Calculated properties

At the LAK on r2SCAN geometries level, an O atom (bonded to 1 In, 2 Ga and 1 Zn; to 2 Ga and 1 Zn without the defect; 3.08 Å from the defect) at interstitial H (charge -1; as a hydroxyl; nearest metals Ga at 2.4 Å, Ga at 2.5 Å, Ga at 2.7 Å, In at 2.8 Å and Ga at 2.9 Å) in InGaZnO₄ (amorphous) (remark: such values missed their lab check; a learned potential made the glass; it may ionize in a larger cell; metals trap two of the electrons, and in HSE06 such forms are almost never as stable as charge +1) shows a nuclear quadrupole coupling constant C_Q of ¹⁷O of -1.72 MHz.